{"compound": "C₁₈H₁₄N₄OS", "space_group": "P2₁, #4", "method": "r²SCAN+rVV10", "average Bader charge of C [e]": 0.22, "average Bader charge of H [e]": 0.10, "average Bader charge of O [e]": -1.23, "average Bader charge of N [e]": -1.10, "average Bader charge of S [e]": 0.31}
{"compound": "RbUOS2", "space_group": "P21/m", "method": "r²SCAN+rVV10", "average Bader charge of Rb [e]": 0.85, "average Bader charge of U [e]": 2.38, "average Bader charge of O [e]": -1.05, "average Bader charge of S [e]": -1.09}
{"compound": "NiTiSnSe₃", "space_group": "P2₁/m, #11", "method": "r²SCAN+rVV10", "average Bader charge of Ni [e]": 0.10, "average Bader charge of Ti [e]": 1.67, "average Bader charge of Sn [e]": 0.84, "average Bader charge of Se [e]": -0.87}
{"compound": "Pd4AuTe8", "space_group": "R-3m", "method": "r²SCAN+rVV10", "average Bader charge of Pd [e]": -0.14, "average Bader charge of Au [e]": -0.22, "average Bader charge of Te [e]": 0.10}
{"compound": "AsP", "space_group": "R3̄m, #166", "method": "r²SCAN+rVV10", "average Bader charge of As [e]": 0.13, "average Bader charge of P [e]": -0.13}
{"compound": "ordered Ba₀.₂₅Sr₀.₇₅Cl₂", "space_group": "I4/mmm, #139", "method": "r²SCAN+rVV10", "average Bader charge of Ba [e]": 1.61, "average Bader charge of Sr [e]": 1.66, "average Bader charge of Cl [e]": -0.82}
{"compound": "Mg₅In₆Bi", "space_group": "Immm, #71", "method": "r2SCAN", "average Bader charge of Mg [e]": 1.40, "average Bader charge of In [e]": -1.03, "average Bader charge of Bi [e]": -0.85}
{"compound": "Na3DyI6", "space_group": "C2", "method": "r²SCAN+rVV10", "average Bader charge of Na [e]": 0.86, "average Bader charge of Dy [e]": 1.92, "average Bader charge of I [e]": -0.75}
{"compound": "K₃Tl₄I₈", "space_group": "C2/m, #12", "method": "r²SCAN+rVV10", "average Bader charge of K [e]": 0.83, "average Bader charge of Tl [e]": 0.62, "average Bader charge of I [e]": -0.62}
{"compound": "UNiGa", "space_group": "P-62m", "method": "r2SCAN", "average Bader charge of U [e]": 1.22, "average Bader charge of Ni [e]": -0.92, "average Bader charge of Ga [e]": -0.30}
{"compound": "Pr₃Sn₅", "space_group": "Cmcm, #63", "method": "r2SCAN", "average Bader charge of Pr [e]": 1.34, "average Bader charge of Sn [e]": -0.80}
{"compound": "Ni₂RhSe₄", "space_group": "Imma, #74", "method": "r2SCAN", "average Bader charge of Ni [e]": 0.46, "average Bader charge of Rh [e]": 0.32, "average Bader charge of Se [e]": -0.31}
{"compound": "Ag₂Au₃In", "space_group": "Cmmm, #65", "method": "r2SCAN", "average Bader charge of Ag [e]": 0.19, "average Bader charge of Au [e]": -0.39, "average Bader charge of In [e]": 0.79}
{"compound": "Ca₆Pd₅Pt", "space_group": "Cmmm, #65", "method": "r2SCAN", "average Bader charge of Ca [e]": 1.34, "average Bader charge of Pd [e]": -1.28, "average Bader charge of Pt [e]": -1.66}
{"compound": "CrNpOS₂", "space_group": "C2/m, #12", "method": "r2SCAN", "average Bader charge of Cr [e]": 1.46, "average Bader charge of Np [e]": 2.04, "average Bader charge of O [e]": -1.31, "average Bader charge of S [e]": -1.10}
{"compound": "Sc₄RhIn₁₂", "space_group": "Im3̄m, #229", "method": "r2SCAN", "average Bader charge of Sc [e]": 1.41, "average Bader charge of Rh [e]": -1.00, "average Bader charge of In [e]": -0.39}